First-principles data

Formula  Functional  Remark  Result
1L-WTeS/1L-MoSi2N4  r2SCAN+rVV10 with HSE06 band edges  this method failed a lab check: barrier for holes  valence-band offset (MoSi2N4 minus WTeS) 0.034 eV
1L-PtSe2/1L-SnSb2Te4  r2SCAN+rVV10 with HSE06 band edges  this method failed a lab check: barrier for holes  valence-band offset (SnSb2Te4 minus PtSe2) 0.700 eV
1L-MoSi2N4/1L-SnS  r2SCAN+rVV10 with HSE06 band edges  this method failed a lab check: barrier for holes  valence-band offset (SnS minus MoSi2N4) 0.981 eV
1L-GeI2/1L-HfNBr  r2SCAN+rVV10 with HSE06 band edges  this method failed a lab check: barrier for holes  valence-band offset (HfNBr minus GeI2) -0.749 eV
1L-Mo0.25W0.75Se2/1L-MoSeS  r2SCAN+rVV10 with HSE06 band edges  this method failed a lab check: barrier for holes  valence-band offset (MoSeS minus Mo0.25W0.75Se2) -0.928 eV
HfS2 on MoSTe  r2SCAN+rVV10 with HSE06 band edges  unreliable, as it has next to no gap; this method failed a lab check: barrier for holes  valence-band offset (MoSTe minus HfS2) 1.669 eV
MoSSe on MoS2  r2SCAN+rVV10 with HSE06 band edges  this method failed a lab check: barrier for holes  valence-band offset (MoS2 minus MoSSe) -0.617 eV
GaSe on BiI3  r2SCAN+rVV10 with HSE06 band edges  this method failed a lab check: barrier for holes  valence-band offset (BiI3 minus GaSe) -0.468 eV
1L-CdI2/1L-MoSSe  r2SCAN+rVV10 with HSE06 band edges  this method failed a lab check: barrier for holes  valence-band offset (MoSSe minus CdI2) 1.094 eV
1L-SnSe2/1L-PbI2  r2SCAN+rVV10 with HSE06 band edges  this method failed a lab check: barrier for holes  valence-band offset (PbI2 minus SnSe2) -0.323 eV
1L-SnS/1L-ZnPS3  r2SCAN+rVV10 with HSE06 band edges  this method failed a lab check: barrier for holes  valence-band offset (ZnPS3 minus SnS) -1.702 eV
1L-MoTe2/1L-WSe2  r2SCAN+rVV10 with HSE06 band edges  this method failed a lab check: barrier for holes  valence-band offset (WSe2 minus MoTe2) -0.125 eV
SnS on SnS2  r2SCAN+rVV10 with HSE06 band edges  unreliable, as it has next to no gap; this method failed a lab check: barrier for holes  valence-band offset (SnS2 minus SnS) -2.017 eV
1L-ZrSSe/1L-Mo0.5W0.5Se2  r2SCAN+rVV10 with HSE06 band edges  this method failed a lab check: barrier for holes  valence-band offset (Mo0.5W0.5Se2 minus ZrSSe) 0.831 eV
1L-PdS2/1L-MoSTe  r2SCAN+rVV10 with HSE06 band edges  this method failed a lab check: barrier for holes  valence-band offset (MoSTe minus PdS2) 1.401 eV
1L-MgAl2S4/1L-ZrNCl  r2SCAN+rVV10 with HSE06 band edges  this method failed a lab check: barrier for holes  valence-band offset (ZrNCl minus MgAl2S4) -1.487 eV
1L-GaGeTe/1L-SnSe2  r2SCAN+rVV10 with HSE06 band edges  unreliable, as it has next to no gap; this method failed a lab check: barrier for holes  valence-band offset (SnSe2 minus GaGeTe) -1.048 eV
1L-arsenene/1L-ZrNI  r2SCAN+rVV10 with HSE06 band edges  this method failed a lab check: barrier for holes  valence-band offset (ZrNI minus arsenene) 0.252 eV
1L-WS2/1L-Sb2Te2Se  r2SCAN+rVV10 with HSE06 band edges  this method failed a lab check: barrier for holes  valence-band offset (Sb2Te2Se minus WS2) 0.638 eV
1L-PtTe2/1L-PtSeS  r2SCAN+rVV10 with HSE06 band edges  unreliable, as it has next to no gap; this method failed a lab check: barrier for holes  valence-band offset (PtSeS minus PtTe2) -1.881 eV
1L-GaSe/1L-MgPSe3  r2SCAN+rVV10 with HSE06 band edges  this method failed a lab check: barrier for holes  valence-band offset (MgPSe3 minus GaSe) -0.257 eV
1L-MoSSe/1L-MoSe2  r2SCAN+rVV10 with HSE06 band edges  this method failed a lab check: barrier for holes  valence-band offset (MoSe2 minus MoSSe) -0.031 eV
1L-In2Se3-oct/1L-phosphorene  r2SCAN+rVV10 with HSE06 band edges  unreliable, as it has next to no gap; this method failed a lab check: barrier for holes  valence-band offset (phosphorene minus In2Se3-oct) 1.169 eV
1L-PtSeTe/1L-Mo0.25W0.75Se2  r2SCAN+rVV10 with HSE06 band edges  this method failed a lab check: barrier for holes  valence-band offset (Mo0.25W0.75Se2 minus PtSeTe) -0.457 eV
1L-MoSeTe/1L-ZrSeS  r2SCAN+rVV10 with HSE06 band edges  unreliable, as it has next to no gap; this method failed a lab check: barrier for holes  valence-band offset (ZrSeS minus MoSeTe) -1.103 eV
1L-In2Se3-tet/1L-ZrS3  r2SCAN+rVV10 with HSE06 band edges  this method failed a lab check: barrier for holes  valence-band offset (ZrS3 minus In2Se3-tet) -1.116 eV
1L-PtS2/1L-WSeTe  r2SCAN+rVV10 with HSE06 band edges  this method failed a lab check: barrier for holes  valence-band offset (WSeTe minus PtS2) 2.115 eV
1L-In2Se3-oct/1L-GeI2  r2SCAN+rVV10 with HSE06 band edges  this method failed a lab check: barrier for holes  valence-band offset (GeI2 minus In2Se3-oct) 0.572 eV
1L-CdI2/1L-MoS2  r2SCAN+rVV10 with HSE06 band edges  this method failed a lab check: barrier for holes  valence-band offset (MoS2 minus CdI2) 0.445 eV
1L-PbI2/1L-PtSeTe  r2SCAN+rVV10 with HSE06 band edges  this method failed a lab check: barrier for holes  valence-band offset (PtSeTe minus PbI2) 1.968 eV
ZrSe3 on In2Se3-tet  r2SCAN+rVV10 with HSE06 band edges  this method failed a lab check: barrier for holes  valence-band offset (In2Se3-tet minus ZrSe3) 0.282 eV
1L-MoTeS/1L-GaS  r2SCAN+rVV10 with HSE06 band edges  this method failed a lab check: barrier for holes  valence-band offset (GaS minus MoTeS) -0.601 eV